Simulation summary

* F substituting for O in a stack of orthorhombic Hf$_{0.5}$Zr$_{0.5}$O$_2$ sandwiched between TiN(111) electrodes, 8.6 Å from the surface atomic plane of the electrode at interface 2, on an orthorhombic Hf$_{0.5}$Zr$_{0.5}$O$_2$ site coordinated to 2 Hf and 1 Zr, areal concentration 6.3×10¹³ cm⁻²: LAK (remark: one site in one model) number of Bader electrons that the electrode gains from the defect -0.01, Bader charge of the F atom -0.83 e
* F on O's site in a stack of amorphous HfO$_2$ between Ti$_3$AlC(001) electrodes, in a-HfO$_2$, 8.6 Å from the outermost atomic plane of the electrode at interface 1, coordinated by 3 Hf, 7.2×10¹³ cm⁻²: r2SCAN meta-GGA (remark: one site in one model) number of Bader electrons that the electrode gains from the defect 0.07, Bader charge of the F atom -0.81 e, length of the F atom's shortest bond, to Hf 2.15 Å
* oxygen vacancy in TaN(001)/a-SiO$_2$/TaN(001) stack with oxygen content raised by 4.0 atoms per nm², in a-SiO$_2$, 3.9 Å from the outermost atomic plane of the electrode at interface 2, coordinated by 2 Si, 8.0×10¹³ cm⁻²: LAK (remark: one site in one model; unstable Bader basins) number of Bader electrons that the electrode gains from the defect -0.01
* oxygen vacancy in TiN(001)/a-ZrO$_2$/TiN(001) stack with oxygen content raised by 5.2 atoms per nm², interface 2, 2.0 Å from the electrode's outermost plane, site bonded to 1 Ti and 2 Zr, 8.6×10¹³ /cm²: r2SCAN meta-GGA (remark: one site in one model; the defect moves or rebonds away from this site; includes another atom's leaving its site) number of Bader electrons that the electrode gains from the defect 1.02, shortest distance across the vacancy, Ti-Zr 3.45 Å
* extra N atom at an interstitial site in an Pt(111)/a-HfO$_2$/Pt(111) sandwich, interface #1, 0.9 Å from the electrode's outermost atomic layer, 9.9×10¹³/cm²: LAK (remark: one site in one model; run without spin) number of Bader electrons that the electrode gains from the defect -0.96, Bader charge of the N atom -0.98 e
* Cl on O's site in a stack of amorphous Al2O3 between Mo(110) electrodes, 1.8 Å from the electrode's outer plane at interface 1, at a site bonded to 1 Al + 3 Mo, 8.9×10¹³ per cm²: DFT (PBEsol) (remark: one site in one model; includes another atom's leaving its site) number of Bader electrons that the electrode gains from the defect 0.38, Bader charge of the Cl atom -0.63 e
* W on Zr's site in a stack of orthorhombic Hf0.5Zr0.5O2 between W(001) electrodes with 6.0 more O per nm², 2.6 Å from the electrode surface plane at interface 1, coordinated by 7 O, 7.5×10¹³ cm⁻²: r2SCAN meta-GGA (remark: one site in one model) number of Bader electrons that the electrode gains from the defect 0.20, length of the W atom's shortest bond, to O 1.98 Å, Bader charge of the W atom 2.41 e
* Cl substituting for O in a stack of amorphous SiO$_2$ sandwiched between Ru(0001) electrodes, with 1.1 nm⁻² of excess O, interface 1, 2.1 Å from the electrode's outermost plane, site bonded to 1 Ru and 1 Si, 10.5×10¹³ /cm²: HSE06 hybrid DFT (remark: one site in one model; the defect moves or rebonds away from this site; run without spin) number of Bader electrons that the electrode gains from the defect 0.18, Bader charge of the Cl atom -0.46 e
* O interstitial in an electrode/dielectric/electrode stack of (001)-oriented monoclinic HfO$_2$ between TiN(111), interface #1, 0.9 Å from the electrode's outermost atomic layer, 6.3×10¹³/cm²: HSE06 hybrid DFT (remark: one site in one model) number of Bader electrons that the electrode gains from the defect -0.86, Bader charge of the O atom -1.38 e
* Al on Hf's site in a stack of monoclinic HfO2(010) between W(110) electrodes with 5.6 more O per nm², 3.0 Å from the electrode's outer plane at interface 1, in the monoclinic HfO2, at a site bonded to 6 O, 9.4×10¹³ per cm²: LAK (remark: one site in one model) number of Bader electrons that the electrode gains from the defect -0.45, Bader charge of the Al atom 2.60 e
* oxygen vacancy in TaN(001)/a-HfO$_2$/TaN(001) stack with oxygen content raised by 4.8 atoms per nm², interface 1, 2.0 Å from the electrode's outermost plane, site bonded to 2 Hf and 1 Ta, 8.0×10¹³ /cm²: LAK (remark: one site in one model; includes another atom's leaving its site; only metastable here) number of Bader electrons that the electrode gains from the defect 1.19